Y2AuP2O in C2/m by r2SCAN -> dNN(P–P) 2.21 angstrom, NN Y–O separation 2.26 angstrom, NN Au–P separation 2.39 angstrom
RuInSr2O6 in Fm-3m, no. 225 by r2SCAN shifted to the HSE06 gap -> α_direct at λ = 589 nm 0.00 per μm, ideal solar cell efficiency for a 0.5 μm thick absorber with direct absorption only 4.2 %